Simulation summary

1. bare TiC(100) surface, MoF6 adsorbed, 1.21 nm² cell: r2SCAN+rVV10 shortest Mo–C distance between the molecule and the surface (Mo in the molecule, C in the surface) 2.01 angstrom, shortest F–Ti distance between the molecule and the surface (F in the molecule, Ti in the surface) 2.01 angstrom, percentage elongation of the most stretched Mo-F bond of the adsorbate 12 %, net charge of the adsorbed molecule by Bader charge analysis -1.15 e